First-principles data

4H-SiC(0001) with each outermost Si capped by one OH, Al atom (bonded to 2 C and Cl, and to O of the surface) of intact adsorbed AlMe2Cl, adsorbed at a surface density of 1.02 × 10¹⁴ per cm²; r2SCAN ΔSCF on r2SCAN+rVV10 geometries (remark: not checked against measurements; an idealized termination); ΔBE(Al 2p3/2) vs. Al bonded to 2 C and Cl in AlMe2Cl(g): -2.34 eV; initial-state part of the Al 2p3/2 shift (relative to Al bonded to 2 C and Cl in gaseous AlMe2Cl): -1.08 eV; final-state (screening) part of the Al 2p3/2 shift (relative to Al bonded to 2 C and Cl in gaseous AlMe2Cl): -1.26 eV
germanium atom replacing selenium in a free-standing 2H-WSe2 monolayer; rev-vdW-DF2 (remark: such values missed their lab check); (-/2-) thermodynamic transition level above the valence band edge: 1.78 eV; (-/2-) thermodynamic transition level below the conduction band edge: -0.18 eV; vacuum-referenced (-1/-2) charge transition level: -3.54 eV
V_O near the a-Al2O3/bixbyite-In2O3(001) interface, z = 0.1 Å into amorphous Al2O3, with z = 0 at interface 1; HISS (remark: one site in one model; a nearby site is lower; a lower state of another sort isn't counted; includes a wider rearrangement of the stack; a lower structure may be missing; the same calculation in HSE06 missed its lab check); +2/0 transition level above the VBM of bixbyite In2O3: 3.20 eV
amorphous In-Zn oxide (In:Zn = 5:1), O atom (bonded to 3 In at 2.03 to 2.07 Å), defect-free, quenched sample 2; LAK on r2SCAN geometries (remark: such values missed their lab check; a learned potential made the glass); oxygen-17 quadrupolar coupling C_Q: 4.97 MHz
monoclinic HfO2 (P21/c, no. 14), nickel at the hafnium position (NiHf), charge 0, spin 1, about C1 symmetry, nucleus: Ni with 6 O at 1.86 to 2.18 Å, part of the defect and with the most spin; DD-PBE0 on HSE06 geometries (remark: transition-metal guests' couplings missed their lab check; the ground state is unsure; much of the isotropic part may be the PAW potential's error; the orbital term is left out, and may be large); A_iso(⁶¹Ni): 22.6 MHz
gas-phase dissociation GaMe(NMe2) → GaMe + NMe2; CCSD(T)//ωB97X-D3(BJ) (remark: not checked against measurements); bond dissociation energy at 0 K: 1.62 eV
Ba-substituted perovskite SrTiO3 (3 Ba on Sr sites per 4 formula units), lowest arrangement found, (110) film at 0% biaxial strain, space group Pm, pseudocubic axes a ≤ b; PBEsol (remark: the same calculation in PBEsol on the r2SCAN+rVV10 structure missed its lab check; for one orientation of the dopants); ion-clamped dielectric constant in the a direction: 6.03; ε_∞ along b: 6.03; optical permittivity ε_∞ along c: 6.04
interstitial-type H defect near the boundary of non-crystalline HfO2 on non-crystalline In3GaZn2O8, on the a-In3GaZn2O8 side, 0.8 Å from interface 2, bonds: 1 O at charge +1, 1 In at charge -1, Fermi level at the valence band maximum of a-In3GaZn2O8, chemical potential from H2 molecules; r²SCAN (remark: one site in one model; not checked against measurements); formation energy, charge state +1: -2.08 eV; formation energy, charge state -1: 3.24 eV